DFT results

Q: What does DLPNO-CCSD(T)/CBS//B3LYP-D4 plus ωB97M-V/SMD solvation with no outer waters give for the ligand-exchange equilibrium [MoO2F(OH)(H2O)2] + HF ⇌ [MoO2F2(H2O)2] + H2O in water (remark: not checked against measurements, and ωB97M-V/SMD's mean absolute error on binding constants is 8.1 log units)?
A: The log K at 25 °C is 5.5.

Task: estimate the r2SCAN+rVV10 result for a cluster of 3 Bi atoms on the bare (0001) surface of α-Al2O3 (energetically best mounded or standing shape).
Answer: shortest Bi-Bi distance in the cluster 2.86 angstrom, nearest-neighbor distance to a surface Al atom 3.00 angstrom, overall charge state of the cluster from Bader charge analysis 0.10 e, Σm_Hirshfeld over the cluster atoms (spin only) 0.9 μ_B and cluster–support adhesion energy, E_adh (gas-phase cluster fixed in the adsorbed geometry as reference, positive for binding) 1.06 eV

Q: What does LAK on r2SCAN geometries give for a Zn atom (bonded to 4 O; 3.78 Å from the defect) at interstitial H (charge -1; as H on metal; nearest metals Zn at 1.7 Å, Zn at 1.7 Å, Zn at 2.6 Å, Zn at 2.6 Å and Zn at 2.7 Å) in amorphous In-Zn oxide (In:Zn = 1:3) (remark: such values missed their lab check; a learned potential made the glass; usually not the lowest form at this charge)?
A: The zinc-67 quadrupolar coupling C_Q is 15.8 MHz.

Task: estimate the r²SCAN result for an In atom (bonded to 6 O; 3.99 Å from the defect) at interstitial H (charge -1; as a hydroxyl; nearest metals Zn at 2.1 Å, In at 2.4 Å, Zn at 2.5 Å, Zn at 2.6 Å and Zn at 2.9 Å) in amorphous 5:1:6 indium-gallium-zinc oxide (remark: such values missed their lab check, which had only other elements; a learned potential made the glass; the structure isn't a minimum in HSE06; it may ionize in a larger cell; metals trap two of the electrons, and in HSE06 such forms are almost never as stable as charge +1; includes a lasting rearrangement of the glass).
Answer: ¹¹⁵In NQCC (C_Q) 139 MHz and quadrupolar asymmetry 0.77

Task: estimate the HSE06 result for the V_O–V_O pair in monoclinic zirconium(IV) oxide (space group P2_1/c, #14) (charge +1, spin 1/2, on the O site with 4 Zr at a mean 2.21 Å and the O site with 3 Zr at a mean 2.09 Å, about C1 symmetry, nucleus: Zr with 5 O at 2.03 to 2.23 Å, 3.47 Å from the atom with the most spin) (remark: hardly checked against measurements for such a metal; the orbital term is left out, and may be large; the isotropic part lacks core polarization).
Answer: ⁹¹Zr dipolar hyperfine term T (A∥ = a_iso + 2T) -10.6 MHz

Q: What does PBEsol on HSE06 geometries give for the Zn_Si–H_i pair in elemental silicon-I (charge 0, spin 1/2, about C1 symmetry, nucleus: Zn with 1 H at 1.75 Å and 3 Si at 2.33 to 2.39 Å, part of the defect, 2.39 Å from the atom with the most spin) (remark: probably depends on the cell's size; the isotropic part lacks core polarization)?
A: The ⁶⁷Zn isotropic hyperfine interaction A_iso is -5.68 MHz and the ⁶⁷Zn anisotropic hyperfine constant b (A∥ = a + 2b) is 6.88 MHz.

Task: estimate the HSE06 ΔSCF on r2SCAN geometries result for an In atom (with a share of the trapped electrons; neighbours O at 2.08, 2.09, 2.27 and 2.31 Å; nearest metal In at 2.83 Å; 2.79 Å from the defect) at interstitial H (charge -1; as a hydroxyl; nearest metals In at 2.6 Å, In at 2.7 Å, In at 2.8 Å, In at 2.8 Å and In at 3.1 Å) in amorphous In2O3 (remark: not checked against measurements; a learned potential made the glass; it may ionize in a larger cell; metals trap two of the electrons, and in HSE06 such forms are almost never as stable as charge +1; includes a lasting rearrangement of the glass; without the cell's charged background, about 0.2 eV higher per unit of positive charge).
Answer: ΔEB(In 3d) with respect to the pristine-film In average -0.31 eV

Task: estimate the PBEsol result for a periodic (111) heterostructure of alternating SrTiO3 and CaHfO3 perovskite layers (2 and 2 cation planes in turn, stress-free, space group R3, pseudocubic axes a ≤ b ≤ c) (remark: not checked against measurements; omits the quantum motion that keeps real SrTiO3 non-polar).
Answer: mean polar displacement Δ_Ti along a 0.094 angstrom, mean polar displacement Δ_Ti along b 0.094 angstrom and average Ti polar off-centering along c 0.094 angstrom

Task: estimate the r2SCAN+rVV10 result for a freestanding (001)-oriented monoclinic Hf0.5Zr0.5O2 (P21/c) thin film with a thickness of 8 cation layers (lateral cell dimensions optimized, areas counted as cut, Hf and Zr on alternating atomic planes, nothing adsorbed) (remark: not checked against measurements; the k-mesh can miss a band edge).
Answer: electron affinity (EA) from the bulk conduction band minimum, higher-vacuum-level face 3.63 eV and electron affinity from the bulk CBM at the surface with the lower vacuum level 3.44 eV

Task: estimate the r²SCAN result for wolfram (W) (space group Im-3m, #229).
Answer: Fermi-level density of states D(EF) of the bulk crystal 0.370 states/(eV atom)

Q: What does DD-PBE0 on r2SCAN geometries give for an excess La atom dissolved in OSG (SiCOH) with 1 methyl : 3 Si (averaged over the lowest-energy site in each cell) (remark: not checked against measurements; the glass is a bond-switching model)?
A: The E(2+/1+) - E_VBM is 4.38 eV and the E(1+/0) - E_VBM is 7.70 eV.

Task: estimate the r2SCAN + Landauer transport result for bcc Mo bicrystal containing interstitial C at an asymmetric Σ75 boundary, (3 -4 0)∥(2 -11 10), misoriented by 52.2° (site no. 42 of 140 in order of increasing energy from a machine-learning potential, 0.67 solutes per nm²) (remark: this method missed its lab check on pure metals' clean boundaries).
Answer: solute-induced increase in specific grain boundary resistance 0.030 fΩ m², specific resistance (resistance × area) 0.975 fΩ m², 1 − T̄ for electrons incident from the (3 -4 0) grain (T̄ = mean transmission probability) 53.8 %, 1 − T̄ for electrons incident from the (2 -11 10) grain (T̄ = mean transmission probability) 53.1 % and specific Landauer conductance (per unit area) 0.5482 ×10¹⁵ S/m²

Q: What does r2SCAN-D4/SMD//B3LYP-D4 with no outer waters give for the aqueous conversion of [SiF5(H2O)]⁻ (octahedral, singlet) to [SiF5]⁻ (trigonal bipyramidal, singlet) (balanced by liquid water) (remark: not checked against measurements)?
A: The ΔG⦵ at 25 °C is -5.9 kJ/mol.

Task: estimate the r²SCAN result for Sc-substituted m-phase ZrO2 (P21/c) with a Sc cation fraction of 6.25% and a compensating O-vacancy fraction of 1.56% (in-plane cell vectors of the polar phase's (001) plane scaled by 0% biaxial strain, own orientation of lowest energy, one special quasi-random Zr30Sc2O63 cell) (remark: not checked against measurements).
Answer: mean static dielectric constant at fixed strain 19.8, clamped out-of-plane static dielectric constant with the long axis normal to the film and the 2-fold axis in-plane 16.8, ⟨ε∞⟩ 4.82, lowest principal low-frequency permittivity at constant strain, electronic plus ionic 16.6, intermediate principal value of the clamped static dielectric tensor 21.4 and maximum principal static dielectric constant, strain-clamped 21.5

Q: What does r2SCAN on r2SCAN+rVV10 geometries give for the reaction C=C + H2O → C(OH)-CH of one molecule with one C=C bond in a-C:H with 36 at.% H (modeled as C96H54) (3-bond average, typical sites) (remark: barely checked against measurements; the glass is a bond-switching model; probably about 0.2 eV too low, to judge by coupled cluster on molecules)?
A: The ETS (vs. free gas + empty glass) is 2.81 eV and the energy barrier relative to the most stable pre-reaction complex at the bond is 2.53 eV.

Task: estimate the PBE0-D3(BJ)//ωB97X-D3(BJ) result for the gas-phase reaction of CuI with HCl giving the oxidative-addition product CuHClI (remark: the same calculation in ωB97M-V missed its lab check on transition metals' reaction enthalpies; a species has a lower, rearranged form; the path may end in a higher isomer of the product; a species is a high-lying triplet, not what would really form).
Answer: heat of reaction ΔH at 298 K 135.5 kJ/mol

Task: estimate the one-shot HSE06 on r2SCAN+rVV10 orbitals and geometries result for a free-standing (-111) film of 6 cation layers cut from monoclinic (P21/c) HfO2 (bare, doped with 1 N for O and 1 F for O per 44 Å² cell, dopants in the second cation layer) (remark: the same calculation in r2SCAN+rVV10 missed its lab check).
Answer: segregation energy (mid-slab reference, negative values favourable) -0.127 eV per N

Task: estimate the HSE06 on r2SCAN geometries result for bulk SiGe (F-43m) in which Bi substitutes for 6.25% of the Si (N_Bi = 1.5×10²¹ cm⁻³) (ordered alloy, periodically repeated neutral dopants, lattice constants fixed at the undoped r2SCAN values, no SOC) (remark: this method missed its lab check).
Answer: calculated change in the gap between the host-like VBM and CBM on doping -0.140 eV

Task: estimate the DD-RSH-CAM result for the Gd_Mg defect in rock-salt magnesium monoxide (remark: a further charge may be stable; this method missed its lab check).
Answer: q_max (stable charge states) 1 e and lower limit of the stable charge states 0.00 e

Q: What does rev-vdW-DF2//r2SCAN+rVV10 give for aniline adsorbed on Si0.5Ge0.5(100)-(2×1), with one Cl on each dimer atom (coverage 0.82 per nm², intact) (remark: not checked against measurements; one random arrangement of the alloy)?
A: The adsorption energy (negative if bound) is -0.46 eV.

Q: What does r2SCAN+rVV10 give for monoclinic (P21/c) HfO2 with Sc on 6.25% of the cation sites and compensating vacancies on 1.56% of the O sites (clamped to the polar phase's (111) plane at -3% biaxial strain, in its own lowest orientation, one quasi-random Hf30Sc2O63 cell) (remark: the monoclinic phase is strongly distorted)?
A: The cell volume per cation is 33.73 Å^3 and the average in-plane normal stress, (σ1 + σ2)/2, tension positive is -5.5 GPa.

Task: estimate the RPBE on r2SCAN+rVV10 geometries result for a polar tetragonal (P4mm) BaTiO3(001) slab between the (001) faces of two short-circuited platinum electrodes (9 cation planes thick, ending in TiO2, fcc Pt strained to fit the film, abrupt single-domain model, polarity named as it started) (remark: not checked against measurements; the film is so thin that its interfaces distort its middle; the film lost most of its polarization as it relaxed; carriers spilled into the film in r2SCAN+rVV10, so barriers and fields reflect a pinned band edge, not the interface).
Answer: out-of-plane electric field in the film (negative when opposite to the polarization) -0.3 MV/cm

Task: estimate the B3LYP-D4/C-PCM result for the second intermediate in the aqueous cleavage of the Ge-Si bond of GeF3-SiH3 (a cluster model of SiGe) by HF2⁻ (3 further explicit waters, etchant at 1 mol/L, associative path; at this point: adduct).
Answer: Ge-Si bond distance (bond to the leaving group) 2.401 angstrom

Q: What does PBEsol give for Co diffusion in bulk fcc Cu (remark: the same calculation in r2SCAN missed its lab check)?
A: The substitutional Co energy relative to the most stable Co site there is 0.00 eV and the energy of the Co–vacancy complex on Cu sites above the most stable Co configuration there is 1.25 eV.